Computed values

1. 4H-silicon carbide, Rh_C, 4H, C(k) site, q = -1, off-center Rh, no phonon-carrier scattering, n_def = 1×10²⁰ cm⁻³, orientational average: PBEsol (partly with r2SCAN force constants) + T-matrix and Boltzmann transport (remark: the same calculation in r2SCAN missed its lab check on dopants that give free carriers; from a small supercell, whose images affect the defect strongly) lattice thermal conductivity at 300 K with defect scattering from the mass difference only 159 W m-1 K-1